Calculations on a C atom (in a molecule with no bond to the surface; bonded to 3 H and C; one of 3 alike) of intact adsorbed NEt3 on α-cristobalite SiO2(101) with 4.9 single silanols per nm² (coverage 0.61 per nm²) with r²SCAN ΔSCF on r²SCAN+rVV10 geometries (remark: not checked against measurements) yield a core-level C 1s binding-energy shift (relative to C bonded to 3 H and C in gaseous NEt3) of 0.03 eV, an initial-state part of the C 1s shift (relative to C bonded to 3 H and C in gaseous NEt3) of 0.75 eV and a final-state (screening) part of the C 1s shift (relative to C bonded to 3 H and C in gaseous NEt3) of -0.72 eV.